PBEsol gives B2 SiRu an electronic density of states near the Fermi level (within about 0.2 eV) of 0.146 states/eV per atom.
r2SCAN predicts that Ba2MnFeO6 [#123] (ε_biax = +3% in the (001) plane, all other strains zero) has an electronic density of states near the Fermi level (within about 0.2 eV) of 0.157 states/eV per atom, a spin polarization ratio near the Fermi energy of 43.61 % and a maximum spin magnetic moment on a single atom of 3.166 μ_B.
PBE+D3(BJ) predicts that GaNbSe4 [#10] has an electronic density of states near the Fermi level (within about 0.2 eV) of 0.346 states/eV per atom.
rSCAN gives WGeSi [#8] (+3% [010] uniaxial strain, lateral dimensions fixed) an electronic density of states near the Fermi level (within about 0.2 eV) of 0.114 states/eV per atom.
PBE gives InAl4 [#166] an electronic density of states near the Fermi level (within about 0.2 eV) of 0.438 states/eV per atom.
PBE predicts that Ta5SbAs3 [Cm] (+1% biaxial strain in the (001) plane) has an electronic density of states near the Fermi level (within about 0.2 eV) of 0.349 states/eV per atom.
rSCAN predicts that a sheet of NbWS4 has an electronic density of states near the Fermi level (within about 0.2 eV) of 0.406 states/eV per atom.
PBEsol predicts that MoAs [#109] has an electronic density of states near the Fermi level (within about 0.2 eV) of 0.703 states/eV per atom, an average vF of 3.475 10⁵ m/s, a Voigt–Reuss–Hill shear modulus of 90.78 GPa, a VRH-averaged elastic modulus E of 237.2 GPa, an elastic stiffness coefficient c11 of 323.5 GPa and an elastic stiffness coefficient c12 of 171.2 GPa.